We ran LAK on r²SCAN geometries on an O atom (bonded to 1 In and 2 Ga; 3.46 Å from the defect) at an O vacancy holding one H (charge -1; as H on metal; the missing O was bonded to 2 In and 1 Ga; nearest metals Ga at 1.7 Å, In at 2.6 Å, Ga at 3.2 Å, Zn at 3.3 Å and In at 3.5 Å) in low-density a-InGaZnO₄ (ρ = 4.75 g/cm³) (remark: such values missed their lab check; a learned potential made the glass; it may ionize in a larger cell; metals trap two of the electrons, and in HSE06 such forms are almost never as stable as charge +1) and found that its ¹⁷O C_Q is 4.22 MHz.